Computed values

* Ca3Au2Sb (P-3m1): r²SCAN Sb-site Vzz 4.61 ×10²¹ V/m², EFG asymmetry (Sb) 0.00, magnitude of CQ(Sb) 60.5 MHz, highest pure quadrupole resonance frequency of antimony 18.1 MHz
* C18H18Cl2F4N2Pd (P-1): r2SCAN+rVV10 electron band mass 14.00 m₀
* Hf6C5 (C2/m): r²SCAN bulk elastic modulus 209 GPa
* Y2CuSe (Cmcm): r²SCAN cell volume per atom 23.0 Å3/atom
* Ca3CuAg2 (Pnma): r²SCAN plasma frequency ωp 2.54 eV, rms electron group velocity at EF 4.19 ×10⁵ m/s, resistivity–mean free path product (ρλ) 34.9 ×10⁻¹⁶ Ω m², smallest intraband plasma frequency 1.76 eV, largest principal plasma frequency 3.55 eV, product of resistivity and electron mean free path along the most favourable axis 19.6 ×10⁻¹⁶ Ω m²
* YbMn2Si2 (I4/mmm): r²SCAN (remark: metallic, and in good metals electrons carry most of the heat) K/G 1.27, speed of longitudinal sound waves 4.91 km/s, vt 3.04 km/s, Debye-averaged speed of sound 3.35 km/s, characteristic Debye temperature Θ 391 K, minimum lattice thermal conductivity κ_min 0.94 W m⁻¹ K⁻¹
* K2NiF4-type Ca2SiO4: GW (G₀W₀@r2SCAN) computed band gap Eg 7.45 eV
* Li2NpMoO6 (R3): HSE06 computed Eg (direct) 2.41 eV